DFT results

We ran r²SCAN on cubic CdCuTi6 in No. 200 and found that its maximum on-site magnetic moment is 0.41 μ_B, its saturation magnetisation μ_0M_s is 0.00 T, its magnitude of the spin polarization at the Fermi level is 0.00 % and its energy by which FM order is favored over the best competing order is -9 meV per magnetic atom. We ran r²SCAN+U on orthorhombic O4PtV in No. 26 (remark: the magnetic order is undecided) and found that its maximum on-site magnetic moment is 0.84 μ_B, its saturation magnetisation μ_0M_s is 0.00 T and its energy by which FM order is favored over the best competing order is -1 meV per magnetic atom. When cubic CoGa2Ru in No. 225 is calculated with r²SCAN, the maximum on-site magnetic moment is 0.88 μ_B, the saturation magnetisation μ_0M_s is 0.00 T, the magnitude of the spin polarization at the Fermi level is 0.00 % and the energy by which FM order is favored over the best competing order is -29 meV per magnetic atom. We ran r²SCAN on tetragonal Ir3Ti4 in No. 139 (remark: the magnetic order is undecided) and found that its maximum on-site magnetic moment is 0.17 μ_B, its saturation magnetisation μ_0M_s is 0.07 T, its magnitude of the spin polarization at the Fermi level is 16 % and its energy by which FM order is favored over the best competing order is 1 meV per magnetic atom. We ran r²SCAN on MoBO3 in R-3c and found that its maximum on-site magnetic moment is 1.74 μ_B, its saturation magnetisation μ_0M_s is 0.00 T and its energy by which FM order is favored over the best competing order is -33 meV per magnetic atom. We ran r²SCAN on tetragonal As4GeMn3 in No. 121 and found that its maximum on-site magnetic moment is 4.07 μ_B, its saturation magnetisation μ_0M_s is 0.80 T, its magnitude of the spin polarization at the Fermi level is 88 % and its energy by which FM order is favored over the best competing order is 55 meV per magnetic atom. When orthorhombic AlGdNb2O6 in No. 46 is calculated with r²SCAN, the maximum on-site magnetic moment is 6.82 μ_B, the saturation magnetisation μ_0M_s is 0.00 T and the energy by which FM order is favored over the best competing order is -1 meV per magnetic atom. We ran r²SCAN on monoclinic Al3Be2Mn2Rh5Se16 in No. 10 and found that its maximum on-site magnetic moment is 4.20 μ_B, its magnitude of the spin polarization at the Fermi level is 0.00 % and its energy by which FM order is favored over the best competing order is -16 meV per magnetic atom. When rhombohedral AlFe3Zr2 in No. 166 is calculated with revTPSS, the maximum on-site magnetic moment is 1.63 μ_B, the saturation magnetisation μ_0M_s is 0.50 T, the magnitude of the spin polarization at the Fermi level is 13 % and the energy by which FM order is favored over the best competing order is 12 meV per magnetic atom. In experiments on MnS (F-43m), the ordered moment is 5 μB (β, for Mn, 4.7 K). When beta-MnS in F-43m is calculated with r²SCAN+rVV10, the maximum on-site magnetic moment is 4.09 μ_B, the saturation magnetisation μ_0M_s is 0.00 T and the energy by which FM order is favored over the best competing order is -210 meV per magnetic atom. When trigonal Al2Fe2NiTe3 in No. 164 is calculated with r²SCAN, the maximum on-site magnetic moment is 2.89 μ_B, the saturation magnetisation μ_0M_s is 0.00 T, the magnitude of the spin polarization at the Fermi level is 0.00 % and the energy by which FM order is favored over the best competing order is -35 meV per magnetic atom. When cubic nickel orthotitanate in No. 227 is calculated with r²SCAN+U, the maximum on-site magnetic moment is 1.69 μ_B, the saturation magnetisation μ_0M_s is 0.64 T and the energy by which FM order is favored over the best competing order is 1 meV per magnetic atom.